First-principles data

When a Ga atom (bonded to 4 O; 3.56 Å from the defect) at interstitial H (charge -1; as a hydroxyl; nearest metals In at 2.7 Å, In at 2.7 Å, Ga at 2.9 Å, In at 3.0 Å and In at 3.0 Å) in amorphous oxide of In and Ga in the atomic ratio 1:1 is calculated with r²SCAN (remark: not checked against measurements; a learned potential made the glass; metals trap two of the electrons, and in HSE06 such forms are almost never as stable as charge +1; without the cell's charged background, about 0.2 eV higher per unit of positive charge; with the core hole its sign may differ), the initial-state Ga 1s core-level binding energy shift relative to the Ga average in the defect-free film is 0.04 eV and the initial-state Ga 1s core-level binding energy shift relative to the same atom in the defect-free structure is 0.05 eV.

We ran B2GP-PLYP-D3(BJ)//ωB97X-D3(BJ) on gas-phase CO⁺ formation via e⁻ + PtCl2(CO) → PtCl2 + CO⁺ + 2e⁻ (remark: not checked against measurements) and found that its 0 K thermochemical threshold energy is 15.84 eV.

We ran PBEsol (partly with r2SCAN force constants) + T-matrix and Boltzmann transport on a magnesium-for-beryllium substitution in bromellite (beryllia) (neutral defects at 1e20 cm⁻³) (remark: the same calculation in r2SCAN missed its lab check) and found that its average defect scattering rate of 3 THz phonons from the force-constant difference alone is 0.66 ns⁻¹, its average defect scattering rate of 4 THz phonons from the force-constant difference alone is 2.6 ns⁻¹, its average defect scattering rate of 6 THz phonons from the force-constant difference alone is 26 ns⁻¹, its average defect scattering rate of 8 THz phonons from the force-constant difference alone is 130 ns⁻¹, its average defect scattering rate of 12 THz phonons from the force-constant difference alone is 60 ns⁻¹ and its average defect scattering rate of 16 THz phonons from the force-constant difference alone is 31 ns⁻¹.

We ran B2GP-PLYP-D3(BJ)//ωB97X-D3(BJ) on the gas-phase dissociative ionization e⁻ + AlMe(iPr) → Al(iPr) + CH3⁺ + 2 e⁻ (remark: not checked against measurements) and found that its 0 K thermochemical threshold energy is 11.64 eV.

We ran r²SCAN on a nitrogen-for-oxygen substitution adjacent to a silicon-for-gallium substitution in monoclinic indium gallium zinc oxide (P2/m) (Ga and Zn ordered in rows, charge +1, C1 symmetry, atom: the defect's Si, with 3 O and 1 N as neighbours) and found that its on-site force constant along the stiffest axis (all other atoms fixed) is 42.8 eV/Å², its intermediate principal value of the onsite force-constant tensor Φii (all other atoms clamped) is 38.3 eV/Å² and its on-site force constant along the softest direction (all other atoms fixed) is 23.1 eV/Å².

We ran harmonic transition-state theory on RPBE//rev-vdW-DF2 on the reaction of an adsorbed hydrogen atom with Ir(CH2CHCH2)* to yield CH3CHCH2* and an adsorbed iridium atom on the Si-terminated IrSi(011) facet (unit cell with b < a < c) (remark: the saddle is only one stage's, and another may be higher; the barrier may be far too high, as the path may not begin at the reactant's lowest pose; DFT didn't follow the whole path) and found that its log10 k_fwd (s⁻¹ per site, unit coverages) at 200 °C is -5.2, its log10 k_fwd (s⁻¹ per site, unit coverages) at 300 °C is -2.0, its log10 k_fwd (s⁻¹ per site, unit coverages) at 400 °C is 0.3 and its common logarithm of the rate constant of the back reaction in s⁻¹ per site, at 300 °C and unit coverages is 8.3.

We ran RPBE//rev-vdW-DF2 on decomposition of adsorbed CH3C(C)CO to adsorbed CH3CC and adsorbed CO on the Ru(0001) surface (remark: not checked against measurements) and found that its ΔEr (each adsorbed species calculated separately) is -0.76 eV.

We ran HISS on an O vacancy near the interface of amorphous HfO2 on amorphous In2O3 (6.5 Å into the amorphous In2O3 from interface 1, total charge +2, reaction: H in the O vacancy + H on a nearby anion → the vacancy + H2) (remark: one path at one site in one model; may include a change elsewhere in the stack; the reactants have a lower arrangement; not checked against measurements) and found that its barrier for the forward reaction is 1.16 eV.

We ran HSE06 on r2SCAN geometries on an O atom (bonded to 2 In and 2 Zn at 1.92 to 2.21 Å) in amorphous In-Ga-Zn oxide (In:Ga:Zn = 5:1:3) (defect-free, quenched sample 1) (remark: such values missed their lab check; a learned potential made the glass) and found that its oxygen-17 quadrupolar coupling C_Q is 1.30 MHz.

We ran PBE0-D3(BJ)/SMD//B3LYP-D4 on the cleavage of the Si–O bond by HF in water for the Si(OSiH3)F2-OSiH3 cluster model of SiO2 (associative pathway, 3 additional explicit waters, etchant concentration 1 mol/L) (remark: this method missed its lab check) and found that its free energy of the pre-reaction complex with respect to the isolated reactants at 25 °C is 27.1 kJ mol⁻¹, its Gibbs free energy of the first transition state (Si-F bond formation and 2 H transfers) relative to the separated reactants at 25 °C is 46.0 kJ mol⁻¹, its G(first intermediate, adduct) − G(separated reactants) at 25 °C is 24.1 kJ mol⁻¹, its Gibbs energy ΔG of the 2nd intermediate (addition complex) relative to the infinitely separated reactants at 25 °C is 39.0 kJ mol⁻¹, its Gibbs free energy of TS3 (Si-O bond cleavage) relative to the separated reactants at 25 °C is 50.4 kJ mol⁻¹ and its free energy of the product complex with respect to the isolated reactants at 25 °C is 29.7 kJ mol⁻¹.

We ran r²SCAN on a vacancy on an O site in a stack of amorphous Al2O3 with TiN(001) electrodes on both sides (site in the amorphous Al2O3 film with 3 Al bonds, 7.1 Å from the electrode's outermost plane at interface 1, 8.6×10¹³ cm⁻²) (remark: one site in one model; includes a wider rearrangement of the stack; not checked against measurements) and found that its defect formation energy at the electrode Fermi level, referenced to O2 molecules is 5.22 eV, its ΔE_scav for this O taking an inner N site of the electrode, with the N displaced towards or into the interface, negative if favorable is 5.92 eV, its reaction energy for O scavenging from this site by an existing N vacancy in the electrode (negative = exothermic) is 0.62 eV and its energy to move O from this site to the nearer interface (negative if favorable) is 0.02 eV.

When the gas-phase dissociation Ta(NtBu)H3 → TaH3 + NtBu is calculated with PBE0-D3(BJ)//ωB97X-D3(BJ) (remark: not checked against measurements), the bond dissociation energy at 0 K is 6.47 eV.

We ran LAK on r2SCAN geometries on an H atom (neighbours Zn at 1.63 Å (which has 3 O), Zn at 1.82 Å (4 O); nearest O at 2.62 and 2.63 Å) at interstitial H (charge -1; as H on metal; nearest metals Zn at 1.6 Å, Zn at 1.8 Å, In at 2.6 Å, In at 2.8 Å and Zn at 3.2 Å) in amorphous oxide of In and Zn in the atomic ratio 1:1 (remark: such values missed their lab check, which had only other elements; a learned potential made the glass; usually not the lowest form at this charge; includes a lasting rearrangement of the glass) and found that its ²H NMR quadrupolar coupling parameter C_Q is 0.048 MHz and its quadrupole asymmetry parameter η is 0.62.

When CH3CH(CH3)OH* dissociation to CH3CH(CH2)OH* + H* at the (111) surface of copper is calculated with rev-vdW-DF2 (remark: not checked against measurements), the ΔEr (each adsorbed species calculated separately) is 0.82 eV.

We ran transition-state theory on rev-vdW-DF2//r2SCAN+rVV10 on the etch step (*O)3SiBr + H2O(g) → (*O)3Si(OH) + HBr(g) (H2O replacing Br) on α-cristobalite SiO2(101) with 4.9 single silanols per nm² (1.63 nm² cell) (remark: r2SCAN+rVV10 missed its lab check on barriers; a higher saddle may lie on the way) and found that its log10 of the rate of passage through the TS in s⁻¹ per free site from the gas-phase reactant at 1 Torr and 25 °C is -6.3, its log10 of the rate of passage through the TS in s⁻¹ per free site from the gas-phase reactant at 1 Torr and 250 °C is -3.1, its log10 of the rate of passage through the TS in s⁻¹ per free site from the gas-phase reactant at 1 Torr and 600 °C is -1.3, its log10 of the rate constant in s⁻¹ for reaction from the adsorbed state at 25 °C is -5.0, its log10 of the rate constant in s⁻¹ for reaction from the adsorbed state at 250 °C is 1.9 and its log10 of the rate constant in s⁻¹ for reaction from the adsorbed state at 600 °C is 5.6.

When an In atom (neighbours O at 2.11, 2.15, 2.17, 2.23, 2.36 and 2.47 Å; nearest metal Ga at 3.12 Å) in amorphous mixed oxide of indium, gallium and zinc in the atomic proportions 2:1:1 (quenched sample no. 3, free of defects) is calculated with r2SCAN ΔSCF (remark: not checked against measurements; a learned potential made the glass), the EB(In 3d) − ⟨EB(In 3d, defect-free film)⟩ is 0.24 eV.

When rs-Al0.67Sc0.33N doped with 4.17 cation% Be and 4.17 anion% O (zero stress, one Al30Sc16Be2N46O2 special quasirandom structure (SQS)) is calculated with HSE06 on r2SCAN+rVV10 geometries (remark: the same calculation in r2SCAN+rVV10 missed its lab check), the total energy difference with respect to the wurtzite phase is 124.8 meV per formula unit.

When the reaction HfCl4 → HfCl3* + Cl* (dissociative adsorption) on bare hexagonal La2O3(0001) (periodic surface cell, 1.20 nm²) is calculated with rev-vdW-DF2//r2SCAN+rVV10 (remark: not checked against measurements), the reactant adsorption energy (negative if bound) is -2.39 eV, the energy of the product relative to the separated reactants is -1.84 eV and the E_rxn at the most stable site found (product vs. separated reactants) is -2.53 eV.

When the gas-phase electron-impact dissociative ionization e + Mo(CO)2(NO) → Mo(CO)(NO)⁺ + CO + 2e is calculated with B2GP-PLYP-D3(BJ)//ωB97X-D3(BJ) (remark: not checked against measurements; spin-contaminated), the 0 K thermochemical threshold energy is 9.09 eV.

When a phosphorus interstitial defect in 2H-molybdenum(IV) selenide (P6_3/mmc) is calculated with r2SCAN+rVV10 (remark: this charge state isn't settled), the Bader charge of the P atom in charge state +1 is -0.24 e.

When a freestanding HfO2 membrane with (110) faces and 8 cation layers, derived from the monoclinic P21/c polymorph (3 H2O(ads) per side per cell, cell area 38 Å²) is calculated with LDA on r2SCAN+rVV10 geometries (remark: not checked against measurements), the formation energy relative to monoclinic P21/c bulk and gas-phase H2O at 0 K is -196.9 meV per cation.

When an In atom (bonded to 4 O at 2.03 to 2.14 Å) in amorphous In2O3 (quenched sample no. 3, free of defects) is calculated with LAK on r2SCAN geometries (remark: such values missed their lab check, which had only other elements; a learned potential made the glass), the QCC C_Q for In-115 is -302 MHz.

When dicobalt hexacarbonyl tert-butylacetylene adsorbed on hydroxylated α-Al2O3(0001), with 15.3 bridging OH per nm² (not dissociated, surface concentration 0.73E14 cm-2) is calculated with r2SCAN+rVV10, the d_min(H···O) for O-H···O hydrogen bonds donated by the surface is 2.16 Å, the largest change in Co-Co bond length on adsorption is 0.014 Å and the largest Co-C bond length change upon adsorption is 0.010 Å.

When an O atom (bonded to 3 Ga at 1.82 to 1.97 Å) in amorphous Ga2O3 (quenched sample no. 1, free of defects) is calculated with r²SCAN (remark: such values missed their lab check; a learned potential made the glass), the oxygen-17 quadrupolar coupling C_Q is 5.26 MHz and the quadrupole asymmetry parameter η is 0.67.

We ran harmonic transition-state theory on optB88-vdW//rev-vdW-DF2 on the dissociation of cyclo[CH(SiI3)CHCHCHCH]* into cyclo[CH(SiI2)CHCHCHCH]* and I* on the Si-terminated (112) surface of tetragonal MoSi2 (remark: the same calculation in rev-vdW-DF2 missed its lab check on barriers; the surface itself rearranges; the barrier may be too low, as DFT didn't follow the whole path) and found that its common logarithm of the rate constant of the back reaction in s⁻¹ per site, at 300 °C and unit coverages is -0.9.

We ran transition-state theory on optB88-vdW//r2SCAN+rVV10 on TaCl5 adsorbed on a full inhibitor layer of butanethiol (bound by BuSH → C4H9* + S* + ½ H2; 2.7 per nm²), less one molecule per cell, on clean W(110) (simulation cell cross-section 1.48 nm²) (remark: not checked against measurements; with estimated vibrations) and found that its Arrhenius parameter Ea of molecular desorption at 400 °C is 2.89 eV, its log10 of the first-order rate constant for molecular desorption in s⁻¹ at 250 °C is -10.1, its log10 of the first-order rate constant for molecular desorption in s⁻¹ at 400 °C is -3.8 and its log10 of the first-order rate constant for molecular desorption in s⁻¹ at 550 °C is 0.1.

We ran optB88-vdW//rev-vdW-DF2 on Ti(CH3)Br3(a) → TiBr3(a) + CH3(a) at the Al-terminated Al3Ti(110) surface (remark: the same calculation in rev-vdW-DF2 missed its lab check; a stray imaginary mode, so a lower structure may lie near; no saddle was found on the path) and found that its maximum energy along the proposed reaction path, relative to the adsorbed reactant is 0.53 eV.

We ran r2SCAN+rVV10 on (001)-oriented polar orthorhombic ZrO2 (space group Pca2_1) between short-circuited titanium-terminated TiN(111) electrodes (thickness: 6 cation planes, electrodes: TiN (B1) strained to the film, model: abrupt single-domain, P reference: cubic fluorite) (remark: not checked against measurements; the film is so thin that its interfaces distort its middle) and found that its out-of-plane zero-field polarization of the structure at the film center, relative to cubic fluorite is 41.5 μC cm⁻², its dielectric displacement at the film centre is 40.3 μC cm⁻² and its out-of-plane strain at the film center relative to bulk with the same in-plane lattice parameters is 0.5 %.

We ran HSE06 + transition-state theory with r2SCAN prefactors on O-vacancy defect in an a-In-Ga-O film composition of In:Ga = 3:1 (atomic) (independent structural model 5 with 180 atoms) (remark: a learned potential made the glass; not checked against measurements; corrected for the glass's own relaxation) and found that its log10 D (cm²/s) at 100 °C, q = +2 is -21.8, its log10 D (cm²/s) at 200 °C, q = +2 is -17.4, its log10 D (cm²/s) at 300 °C, q = +2 is -14.5 and its log10 D (cm²/s) at 400 °C, q = +2 is -12.5.

We ran RPBE on a cobalt-for-titanium substitution in rocksalt titanium monocarbide (remark: not checked against measurements) and found that its principal value of the isotropic elastic dipole tensor, P (positive = expansive) is -5.5 eV.

When the band of the symmetric C-H stretch of CH3 bonded to N (3 modes per cell) at the reacting site after the step O-H* + Hf(NEtMe)4 → O-Hf(NEtMe)3* + HNEtMe on Si(100)-(2×1) surface made up of H–Si–Si–OH dimers with all OH groups on one side of the row (supercell cross-section 1.2 nm²) is calculated with r2SCAN+rVV10 (remark: the product may have lower forms), the intensity-weighted band centre (harmonic) is 2941 cm-1, the ν_anh (Morse estimate) is 2807 cm-1 and the harmonic vibrational frequency upon H-to-D isotopic substitution is 2110 cm-1.

We ran r2SCAN-D4/SMD//B3LYP-D4 on the aqueous reaction H13FSi9 (SMILES F[Si]12[SiH2][SiH]3[SiH2][SiH]([SiH2][SiH]1[SiH2]3)[SiH2]2) + H2O → H15FOSi9 (SMILES O[Si]1(F)[SiH2][SiH]2[SiH2][SiH2][SiH2][SiH]([SiH2]2)[SiH2]1) (in pure water, 1 M undissociated molecules, continuum solvation only) (remark: checked against only a few measurements) and found that its reaction free energy at 25 °C is -71.5 kJ mol⁻¹.